dried amorphous SiO₂ surface with strained, exposed Si and a free OH density of 1.4 nm⁻², O atom (in C3H5O2; bonded to C) of reacted EtCOOH (split into C3H5O2 (on Si) and H (on O)), coverage 0.69 per nm²
functional: r2SCAN ΔSCF on r2SCAN+rVV10 geometries
remark: its lab check passed, but had no case like this; one small patch, and a learned potential made the glass; the surface is metastable, as it has a lower form; other products may be lower
E_B(O 1s) (adsorbate-free surface E_vac = 0, calibrated to one experimental line): 538.02 eV
O 1s chemical shift referenced to the substrate's own O 1s line: -0.15 eV
initial-state component of the O 1s binding energy shift with respect to the substrate line: -0.18 eV
screening component of the substrate-referenced oxygen 1s binding-energy shift: 0.03 eV